We ran LDA on a neutral Ga vacancy (next to 3 As and 1 P) in Ga3P2As (Pmn21) (24-atom cell, from the pure elements) (remark: doubtful: it includes the strain energy of another functional's geometry) and found that its E_form is 3.68 eV.
We ran LDA on Ga substituting for Ge in orthorhombic Cu2GeSe3 (Imm2) (1 in 5) and found that its average DOS within approximately ±0.4 eV of the Fermi level is 0.249 states/eV per atom.
When Zn substituting for Ga in V2RhGa (I4/mmm) (1 in 8) is calculated with r2SCAN+SOC, the substitution energy is 0.77 eV.
We ran HSE06 on the (10-10) surface of GaAl2As3 (P63mc) (10.4 Å film) and found that its electron affinity (EA) is 3.72 eV.
When the (100) surface of HfPd2Cu (Pmmn) (6.8 Å film) is calculated with PBEsol, the average DOS within approximately ±0.2 eV of the Fermi level is 0.323 states/eV per atom.
We ran PET-OMat-S (machine-learned potential) on the (10-10) surface of Ti3Co2Ga3 (P-62m) (5.7 Å film) and found that its E_surf is 2.06 J/m2.
We ran PBEsol on the tetragonal Rh-Ag compound RhAg8(001) surface (I4/mmm, tetragonal) (thickness t = 8.1 Å) and found that its E_surf is 1.26 J/m2.
We ran PBEsol on neutral interstitial oxygen in tetragonal Mg-Cu-Zn compound Mg5CuZn4 (P4/mmm, tetragonal) (40-atom host supercell) and found that its average DOS within approximately ±0.4 eV of the Fermi level is 0.298 states/eV per atom.
We ran PBEsol+DMFT on the (101) surface of TiNb2Ga4 (I4/mmm) (8.4 Å film) and found that its calculated energy gap is 0.00 eV.
When tetragonal zirconium manganese germanide (ZrMnGe) (I4/mmm, tetragonal) is calculated with r2SCAN+rVV10, the average DOS within approximately ±0.2 eV of the Fermi level is 0.528 states/eV per atom, the spin polarization P close to the Fermi level is -17.07 % and the maximum atom-resolved spin moment is 3.821 Bohr magnetons.
We ran HISS on the hexagonal Co-Ni-Cu compound Co3NiCu2(11-20) surface (P-6m2, hexagonal) (thickness t = 7.4 Å) and found that its calculated energy gap is 0.00 eV.
When the neutral lanthanum vacancy in tetragonal ordered LaCd0.5Zn0.5AsO (P-4m2, tetragonal) (relative to the pure elements, supercell of 32 atoms) is calculated with HSE06 (remark: doubtful: it includes the strain energy of another functional's geometry), the E_form is 9.07 eV.
We ran BEEF-vdW on monoclinic tin cadmium selenide (Sn5CdSe6) (C2/m, monoclinic) (remark: doubtful: it includes the strain energy of another functional's geometry) and found that its ΔE_f is -0.44 eV per atom.
We ran HSE06 on silicon substituting for aluminum in trigonal ordered In0.5Al0.5As (P3m1, trigonal) (1 in every 9 substituted) (remark: doubtful) and found that its substitution energy is 2.30 eV.
When tetragonal Sc4CNO2 (I4/mmm, tetragonal) is calculated with r²SCAN, the ΔE_f is -2.49 eV per atom.
When the monoclinic Al6P5Sb(100) surface (C2, monoclinic) (thickness t = 5.9 Å) is calculated with HSE06, the E_vac − E_VBM is 5.66 eV.
When the (10-10) facet of rhombohedral scandium hafnium phosphide (ScHfP2) (R-3m, rhombohedral) (thickness t = 10.6 Å) is calculated with SevenNet-l3i5 (machine-learned potential), the E_surf is 1.74 J/m2.
When a (110) slab of V-Ir compound VIr8 (approx. thickness: 11 Å, orientation: {100} (parent cubic basis), substitution: Cu for outermost Ir) is calculated with HSE06, the calculated energy gap is 0.00 eV.
We ran r2SCAN+D3(BJ) on a 2D sheet of orthorhombic scandium telluride (ScTe3) (Cmcm, orthorhombic) (layer count 1) and found that its ΔE_f is -0.77 eV per atom.
When Zr substituting for Ti (14-fold site) in Ti10Sn7 (P-31m) (1 in 20) is calculated with TM (remark: doubtful: it includes the strain energy of another functional's geometry), the substitution energy is -0.14 eV.
We ran N12 on antimony substituting for tellurium in monoclinic PtSeTe (C2/m, monoclinic) (1 in every 12 substituted) (remark: doubtful: it includes the strain energy of another functional's geometry) and found that its substitution energy is -0.02 eV.
When neutral antisite arsenic on the chromium sublattice in cubic CrAsTe (P2_13, cubic) (24-atom host supercell) is calculated with r²SCAN, the calculated energy gap between occupied and unoccupied states is 0.120 eV.
When the (110) surface of YAlO3 (Pmc21) (11.8 Å film) is calculated with PBEsol, the calculated energy gap is 3.72 eV.
We ran PBEsol on the (010) surface of BaNb2O6 (C2/m) (7.8 Å film) and found that its E_surf is 0.65 J/m2.
When the (001) surface of NbPtAu (Cmcm) (11.6 Å film) is calculated with MS1, the workfunction is 4.88 eV.
We ran r2SCAN+rVV10 on silver substituting for iridium in tetragonal Ir-In compound IrIn6 (P4/mmm, tetragonal) (1 in every 4 substituted) and found that its average DOS within approximately ±0.4 eV of the Fermi level is 0.445 states/eV per atom.
When the neutral antimony vacancy (3-fold site) in kagome KV3Sb5 (relative to the pure elements, supercell of 27 atoms) is calculated with MACE-MPA-0 (machine-learned potential), the E_form is 1.16 eV.
When the monoclinic CoPTe(010) surface (P2_1/c, monoclinic) (thickness t = 11.5 Å) is calculated with mBEEF, the E_vac − E_VBM is 5.05 eV.
When Al substituting for Mg in Mg2VO4 (Fd-3m) (1 in 8) is calculated with HSE06 (remark: doubtful: the average over energy may be far from the value at the Fermi level itself, and can even change the other way), the average DOS within approximately ±0.4 eV of the Fermi level is 0.076 states/eV per atom and the spin polarization P close to the Fermi level is 100 %.
We ran PBEsol on the (100) facet of tetragonal calcium tungsten oxide (CaWO4) (I4_1/amd, tetragonal) (thickness t = 3.7 Å) and found that its E_vac − E_VBM is 7.47 eV.
When the (110) surface of Rb2KCoH6 (Fm-3m) (8.8 Å film) is calculated with HSE06, the E_surf is 0.42 J/m2.
We ran r²SCAN on copper substituting for osmium in B2 OsSi (1 in every 16 substituted) and found that its cell parameter a is 2.935 Å, its mean dopant–neighbour distance over the 8 closest atoms is 2.518 Å and its relative change in mean atomic volume is -0.106 %.